At the r²SCAN+rVV10 level, an O atom (bonded to C, and to Hf of the surface; one of 2 alike) of intact adsorbed tricarbonyl(1,3-cyclohexadiene)ruthenium on hydroxylated m-HfO2(-111) with terminal and bridging OH coverages of 2.3 and 2.3 nm⁻² (θ = 0.76 nm⁻²) shows a bonded O–C distance of 1.15 Å, an O(adsorbate)-Hf(surface) bond distance of 2.54 Å and a height along the surface normal, measured from the adsorbate-free slab's topmost heavy atom of 0.6 Å.
At the r²SCAN+rVV10 level, an O atom (bonded to C, and to Ru of the surface; one of 3 alike) of intact adsorbed tricarbonyl(2,3-dimethylbutadiene)ruthenium on clean (0001) surface of ruthenium (θ = 0.99 nm⁻²) (remark: at best metastable, as a reacted form is lower) shows a bonded O–C distance of 1.25 Å, an O(adsorbate)-Ru(surface) bond distance of 2.13 Å and a height along the surface normal, measured from the adsorbate-free slab's topmost heavy atom of 2.1 Å.
At the r²SCAN+rVV10 level, an O atom (in a molecule with no bond to the surface; bonded to C and Si; accepting an H bond from O) of intact adsorbed SiMe3(OEt) on hydroxylated α-cristobalite SiO2(101) (single silanols, 4.9 OH/nm²) (θ = 0.61 nm⁻²) shows a bonded O–C distance of 1.44 Å, a bonded O–Si distance of 1.68 Å, a H···acceptor distance of the hydrogen bond accepted from O of 1.61 Å and a height along the surface normal, measured from the adsorbate-free slab's topmost heavy atom of 1.7 Å.